First-principles data

- CdGa2GeO6 (C2/c, #15), (001)-oriented surface, 10.5 Å thick film: PBEsol+D3(BJ) ionization energy 6.95 eV
- francium cesium manganese bromide FrCsMn2Br6 (P-6m2, #187): r2SCAN (remark: not the ground state) mean electron mass 1.49 m_e
- ordered InAs0.2Sb0.8 (Cm, #8), neutral vacancy on the Sb sublattice (V_Sb) (site 1 of 4), 30-atom supercell, elemental reference states: r2SCAN+rVV10 (remark: doubtful) defect formation energy 2.43 eV
- Pt-Ag-Cu-Al compound PtAgCu5Al (R3m, #160), (11-20)-oriented surface, 10.4 Å thick film: r2SCAN mean distance to the nearest neighbour 2.492 Å, distance between the film's outermost nuclei 8.711 Å, shortest distance between two atoms 2.398 Å